Computed values

With DFT-LDA, we obtain for wurtzite AlN with Y on 16.7% of the cation sites (stress-free, one quasi-random Al40Y8N48 cell, lowest unconstrained path found for polarization reversal in 48 formula units) (remark: not checked against measurements) an energy barrier for polarization reversal of 63.1 meV per formula unit.
Calculations on gaseous ZrO(OH)2⁻ (doublet, anion of: dihydroxooxozirconium) with ωB97X-D3(BJ) yield a Zr partial atomic charge (Hirshfeld) of 0.24 e, a q<sub>Hirshfeld</sub>(terminal O on central Zr) of -0.60 e, a Hirshfeld partial charge of each hydroxide ligand of -0.32 e, an unpaired spin population on zirconium from Hirshfeld analysis of 0.97, a spin population (Hirshfeld) of the terminal oxygen attached to the central zirconium of 0.00 and a Hirshfeld spin population per hydroxo ligand of 0.01.
With PBE0-D3(BJ)//ωB97X-D3(BJ), we obtain for the gas-phase dissociative electron attachment e⁻ + AlH2(NEtMe) → AlH2⁻ + NEtMe (remark: not checked against measurements) a thermochemical reaction threshold ΔE(0 K) of 2.81 eV.
With r²SCAN, we obtain for an H atom (neighbours Zn at 1.78 Å (which has 4 O); nearest O at 2.42 and 2.59 Å) with the most spin in its sphere at interstitial H (charge 0; as H on metal; nearest metals Zn at 1.8 Å, Zn at 2.7 Å, Ga at 3.0 Å, Ga at 3.3 Å and Ga at 3.3 Å) in amorphous InGaZnO4 (remark: a learned potential made the glass; this form is never the stable one in HSE06) a s-orbital spin population in the atom's PAW sphere of 0.291 electrons.
Calculations on an excess Al atom in non-crystalline Ta<sub>3</sub>N<sub>5</sub> (total charge +3, sample mean over the set of cells) with RPA on r²SCAN's orbitals (remark: not checked against measurements; a learned potential made the glass; a lower path may be missing; from 1 of 2 cells) yield a barrier change versus r2SCAN for 10 Å migration from the most stable site of -0.16 eV.
With B2GP-PLYP-D3(BJ)//ωB97X-D3(BJ), we obtain for the gas-phase dissociative electron attachment e⁻ + Mo(C2H4)(CO)5 → Mo(C2H4)(CO)4⁻ + CO (remark: not checked against measurements) a thermochemical reaction threshold ΔE(0 K) of -0.10 eV.
With detailed balance with unit sticking on optB88-vdW//rev-vdW-DF2, we obtain for CH<sub>3</sub>Cl on Si-terminated TaSi<sub>2</sub>(10-12) (remark: the same calculation in rev-vdW-DF2 missed its lab check on binding energies) a log10 of the desorption rate constant in s⁻¹ at 200 °C of 12.1, a log10 of the desorption rate constant in s⁻¹ at 300 °C of 12.6 and a log10 of the desorption rate constant in s⁻¹ at 400 °C of 12.9.
Calculations on aqueous-phase oxidation of Si(OH)<sub>3</sub>-H at the Si-H bond by the HO<sub>2</sub>⁻ anion (multistep oxidation in 1 M etchant with 3 extra explicit solvent waters) with DLPNO-CCSD(T)/CBS//B3LYP-D4 plus ωB97M-V/SMD solvation (remark: this method missed its lab check; the change with temperature is unreliable) yield a log₁₀(k<sub>TST</sub>/s⁻¹) per bond (80 °C, [etchant] = 1 M) of 5.4.
With ωB97M-V//ωB97X-D3(BJ), we obtain for gaseous MoCp2⁻ (anion of: bis(cyclopentadienyl)molybdenum) a spin multiplicity of the lowest electronic state of 2.
With RPBE, we obtain for an individual Ni atom on the (0001) surface of Co (unreacted adsorbed state) (remark: the same calculation in r2SCAN+rVV10 missed its lab check) an atomic binding energy to the surface, referenced to the atom in vacuum (positive if bound) of 3.28 eV.
With RPBE at r²SCAN's lattice, we obtain for the hydrogen interstitial (H<sub>i</sub>) in 3C-GaP (charge -1, C3v symmetry, local vibrational mode: the highest of 2, mainly a stretch of Ga-H) (remark: rough, as the stretch pulls hard on its neighbours) a harmonic frequency calculated in the 64-atom host supercell with one k-point of 1224 cm^-1.
With HSE, we obtain for the magnesium interstitial (Mg<sub>i</sub>) in c-BAs (in the q = +2 charge state) (remark: from a small supercell, whose images affect the defect strongly) an isotropic on-site force constant of Mg of 16.5 eV/Å².
With r²SCAN, we obtain for an In atom (bonded to 5 O; 3.42 Å from the defect) at an O vacancy (charge +2; the missing O was bonded to 3 In and 1 Ga; nearest metals Ga at 1.9 Å, In at 2.3 Å, In at 2.5 Å, In at 2.5 Å and In at 3.4 Å) in amorphous InGaO_x (In/Ga = 3/1) (remark: not checked against measurements; a learned potential made the glass; includes a lasting rearrangement of the glass; without the cell's charged background, about 0.2 eV higher per unit of positive charge; with the core hole its sign may differ) an In 1s binding energy shift in the initial-state approximation, relative to the In mean in the pristine film of 0.06 eV and an initial-state In 1s core-level binding energy shift relative to the same atom in the defect-free structure of 0.28 eV.
With ωB97X-D3(BJ), we obtain for gaseous SnH2(NCMe)⁺ (doublet, cation of: (acetonitrile)dihydridotin) a ZPVE of 1.627 eV.
Calculations on a substitutional titanium impurity at the lanthanum site (Ti<sub>La</sub>) in hexagonal La<sub>2</sub>O<sub>3</sub> with DD-RSH-CAM (remark: a further charge may be stable; this method missed its lab check) yield a highest stable charge state of 1 e.
Calculations on the gas-phase protonolysis TS for TiI4 + CH3CH(CH3)OH → Ti(CH3CH(CH3)O)I3 + HI (singlet path) with ωB97X-D3(BJ) yield an incipient H–I bond distance of 1.77 Å and a Mayer bond order of the forming H-I bond of 0.67.
With HSE06 on r²SCAN geometries, we obtain for a Zn atom (bonded to 4 O; 3.60 Å from the defect) at an O vacancy (charge 0; the missing O was bonded to 1 In and 2 Zn; nearest metals In at 1.2 Å, Zn at 2.3 Å, Zn at 2.4 Å, In at 3.0 Å and Zn at 3.1 Å) in a-In–Ga–Zn–O with cation ratio In:Ga:Zn = 2:1:3 (remark: such values missed their lab check; a learned potential made the glass; includes a lasting rearrangement of the glass) a C_Q(⁶⁷Zn) of 20.8 MHz.
Calculations on rutile TiO<sub>2</sub> with 2 Ti replaced by Al and 1 oxygen vacancy in a supercell of 16 formula units (lowest-energy ordering sampled, (110) thin film, 50% of the misfit with RuO<sub>2</sub> accommodated elastically, Cm structure, undistorted rutile axes labeled so that a ≤ b) with GGA-PBEsol (remark: not checked against measurements; the rutile cell can't hold a distortion that may lower it; for one orientation of the dopants; undoped rutile TiO2 comes out much too soft; includes local shifts around the defects) yield a site-averaged Ti polar displacement δ<sub>a</sub> of 0.039 Å, an average b-axis polar displacement of titanium atoms of 0.039 Å and a mean Ti polar displacement ⟨u<sub>c</sub>⟩ of 0.077 Å.
Calculations on the N<sub>2</sub>H<sub>4</sub>* → 2 NH<sub>2</sub>* step on Ru(0001) bearing an adlayer of 9.8 NH/nm² (supercell area of 1.02 nm²) with rev-vdW-DF2 (remark: this method missed its lab check on clean surfaces' barriers; the layer rearranges into a higher form than its reference, and a lower one may exist; the barrier may be too high, as the path starts above the reactants' lowest state) yield a transition-state energy relative to the adsorbed reactant of 0.53 eV and a reverse reaction barrier with respect to separately adsorbed products of 1.60 eV.
With GGA-PBEsol, we obtain for disorder due to antisite defects in tetragonal Al<sub>3</sub>Zr in No. 139 (D0₂₃-type, degree of long-range order 0.90 on a scale from 0 (random) to 1 (ordered)) a density of states at the Fermi level of 0.33 states/(eV atom) and an excess energy per atom over the defect-free crystal of 0.068 eV/atom.
With a collision-limit estimate on ωB97M(2)//PBE0-D3(BJ), we obtain for the gas-phase reaction [GaCl2(NH2)]2 → 2 GaCl2(NH2) (remark: not checked against measurements) a log10(k∞,max/s⁻¹) at 200 °C of -4.5, a log10(k∞,max/s⁻¹) at 300 °C of 0.0 and a log10(k∞,max/s⁻¹) at 400 °C of 3.2.
Calculations on an In atom (bonded to 5 O at 2.03 to 2.29 Å) in amorphous InZnO_x (In/Zn = 5/1) (undefected host, quenched structure no. 2) with HSE06 on r²SCAN geometries (remark: such values missed their lab check, which had only other elements; a learned potential made the glass) yield a ¹¹⁵In quadrupolar coupling constant C_Q of 303 MHz.
With rev-vdW-DF2//r²SCAN+rVV10, we obtain for the etch step (*N)2GeF2 + H2O(g) → (*N)GeF2(OH) + *NH (H2O breaking the Ge-N back bond; once the site has reacted with 1 HF; Ge in place of the reacting Si atom; the site also has a dative bond to *NH2) on β-Si<sub>3</sub>N<sub>4</sub>(0001) with NH<sub>2</sub> and NH coverages of 6.0 and 6.0 nm⁻² (cell area 1.50 nm²) (remark: r2SCAN+rVV10 missed its lab check on barriers; a higher saddle may lie on the way) a ΔE‡ relative to the adsorbed reactants of 1.16 eV, a relative TS energy (separated reactants = 0) of 0.56 eV and an energy barrier for the reverse reaction of 0.86 eV.
With transition-state theory on optB88-vdW//r²SCAN+rVV10, we obtain for the reaction N-H* + MoO2Br2 → N-MoO2Br* + HBr on AlN(0001), with NH2 on three in four of the top Al atoms and NH3 on the rest (1.00 nm² cell, gas at 10 Pa) (remark: r2SCAN+rVV10 missed its lab check on sticking probabilities; the adsorbed by-product has given its proton to another atom; the polar slab has an unscreened field) a log10(k<sub>rev</sub>/s⁻¹) at 250 °C of 11.0.
With DD-r²SCAN, we obtain for a substitutional iridium impurity at the gallium site (Ir<sub>Ga</sub>) in CuAu-I ordered In<sub>0.5</sub>Ga<sub>0.5</sub>As (overall spin moment 0 μB when the defect charge is +2, 1 μB when it is +1) (remark: such values missed their lab check) a free-to-bound emission linewidth at 0 K (electron capture in charge state +2) of 0.11 eV.
Calculations on trigonal Li<sub>5</sub>In<sub>4</sub> in No. 164 (DFT-r2SCAN optimised crystal structure) with r²SCAN + Boltzmann transport with a constant mean free path (remark: this method missed its lab check) yield an effective carrier density derived from the magnitude of the averaged Hall coefficient at 295 K of 0.822 ×10²² cm⁻³ and a μ<sub>H</sub>/λ at 295 K (mean free path λ in nm) of 3.11 cm²/Vs.
With optB88-vdW//rev-vdW-DF2, we obtain for CHCHCHCHC* dissociation to CCHCHCHC* + H* at the (111) surface of rhodium (remark: the same calculation in rev-vdW-DF2 missed its lab check) a transition-state energy relative to the adsorbed reactant of 0.42 eV.
With ωB97M-V without VV10//ωB97X-D3(BJ), we obtain for gaseous HfMeF3 (name: trifluoro(methyl)hafnium) (remark: not checked against measurements) a mean static electronic polarisability of 7.41 Å³.
Calculations on the ligand transfer F* + Sn(acac)2 → acac* + SnF(acac), which hands acac to a top Al atom (originally bonded to 4 F and 2 O) on amorphous AlOF (1.39 nm² cell) with rev-vdW-DF2//r²SCAN+rVV10 (remark: r2SCAN+rVV10 missed its lab check on barriers; a lower path may exist; crowded by its periodic images; one site of one small amorphous model; the saddle covers only part of the step; the saddle may be that of another motion; the starting site has a lower form) yield an intrinsic barrier from the adsorbed state of 2.09 eV, a transition-state energy vs. reactants at infinite separation of 0.47 eV and a reverse activation energy from an intermediate of 0.38 eV.
With ωB97X-D3(BJ), we obtain for the transition structure for PtH<sub>2</sub>(CH<sub>3</sub>)<sub>2</sub>(CO) formation from Pt(CH<sub>3</sub>)<sub>2</sub>(CO) and H<sub>2</sub> by gas-phase oxidative addition (2-step triplet route, step 2) a magnitude of ν<sub>imag</sub> of 798 cm^-1, a Hirshfeld partial charge summed over the first reactant's atoms of 0.03 e and a net spin population on the first reactant fragment of 1.80.
Calculations on Ca-Zr co-doped wurtzite AlN with 4.17% Ca and 4.17% Zr on the cation sites (stress-free, Al<sub>44</sub>Ca<sub>2</sub>Zr<sub>2</sub>N<sub>48</sub> SQS supercell, one configuration, monodomain) with r²SCAN (remark: the same calculation in r2SCAN+rVV10 missed its lab check) yield a piezoelectric strain constant d<sub>33</sub> of 7.1 pm/V, a piezoelectric strain constant d<sub>31</sub> of -2.8 pm/V, a piezoelectric strain constant d<sub>15</sub> of -2.9 pm/V and an effective piezoelectric coefficient d33,f of a clamped film along c of 5.13 pm/V.
Calculations on a Ru atom (in H3O4Ru; bonded to 4 O, and to 2 Si and C of the surface) of reacted RuO4 (split into ORu (on C and Si) and 3 × OH (with H from the slab, on Si)) on fully H-covered 4H-SiC(0001) (one adatom on each surface Si site) (at a coverage of 1.02/nm²) with HSE06 ΔSCF on r²SCAN+rVV10 geometries (remark: its lab check passed, but had no case like this; its calibration, in a metal, may not carry over; other products may be lower; less sure for a transition metal in a compound) yield a Ru 3d5/2 binding energy (referenced to the vacuum level of the adsorbate-free surface, calibrated to one measured line) of 285.91 eV.